Calculated properties

We ran MACE-MPA-0 (machine-learned potential) on SrTcO3 (C2/m) and found that its bulk modulus is 74 GPa.
When BaPd2InAl (P4/nmm) is calculated with r²SCAN, the lattice constant a is 4.619 Å, the lattice constant c is 10.71 Å, the density is 7.154 g/cm³, the mean distance to the nearest neighbour is 2.801 Å and the shortest distance between two atoms is 2.563 Å.
We ran LDA on A15 Nb3Ga (Pm-3n) and found that its density of states within about 0.4 eV of the Fermi level is 1.279 states/eV per atom.
We ran MS1 on fcc iridium (Fm-3m) and found that its density of states within about 0.4 eV of the Fermi level is 0.867 states/eV per atom.
We ran r²SCAN+rVV10 on BeTlBr3 (C2/m) and found that its theoretical band gap is 3.85 eV.
When Ba2Mg2Ga (P-1) is calculated with r²SCAN+SOC, the density of states within about 0.4 eV of the Fermi level is 0.626 states/eV per atom.
When a neutral In-on-As antisite (site 3 of 6) in In8PAs6Sb (Cm) (32-atom cell) is calculated with HSE06, the theoretical gap between filled and empty levels is 0.000 eV.
We ran PBEsol on BaSrGa6In2 (P4mm) (remark: doubtful) and found that its density of states within about 0.4 eV of the Fermi level is 0.310 states/eV per atom.
When PtPdNi2 (R-3m) is calculated with PBEsol, the longitudinal speed of sound in a polycrystal is 5.151 km/s, the transverse speed of sound in a polycrystal is 2.667 km/s and the elastic Debye temperature is 379.2 K.
We ran r²SCAN on silver on the iridium site (Ag_{Ir}) (site 1 of 3) in La2ScIr4Sb3 (C222) (1-in-12 replacement) and found that its lattice constant a is 6.177 Å, its lattice constant b is 6.220 Å, its lattice constant c is 11.35 Å, its mean distance from the doped site to its 4 nearest neighbours is 2.704 Å and its change in volume per atom is 1.258 %.
We ran PBEsol on PdAuAl4 (P4/mmm) and found that its elastic constant C33 is 152.8 GPa, its elastic constant C44 is 45.89 GPa, its Poisson's ratio (Hill average) is 0.358, its longitudinal speed of sound in a polycrystal is 5.055 km/s, its transverse speed of sound in a polycrystal is 2.376 km/s and its elastic Debye temperature is 306.4 K.
When a (100)-oriented surface of ordered PbSe0.75Te0.25 (P21/m) (slab thickness = 10.1 Å) is calculated with HSE06 (remark: doubtful: the cells may differ in a second way, such as a distortion that only some of them made, so their differences needn't come from the stated change), the surface energy is 0.28 J/m2.
When BaAlAs2O8 (P-3m1) is calculated with r²SCAN, the density of states within about 0.4 eV of the Fermi level is 0.563 states/eV per atom, the shear modulus (Hill average) is 32.68 GPa, the Young's modulus (Hill average) is 85.71 GPa, the elastic constant C11 is 173.7 GPa, the elastic constant C12 is 90.07 GPa and the elastic constant C13 is 33.98 GPa.
When a (100) film of Pb4CdTe5 (slab thickness ca. 8 Å, Miller indices {322} in the underlying cubic lattice, S substitution at the outermost Te positions) is calculated with PBEsol+D3(BJ), the electron affinity is 4.11 eV.
We ran HSE06 on the (110) surface of Ni2AuCu (P4mm) (5.7 Å film) (remark: doubtful) and found that its work function is 4.50 eV.
When a neutral O interstitial in BaPbOsO6 (P312) (27-atom cell) is calculated with PBEsol, the largest shift of a host atom is 0.773 Å.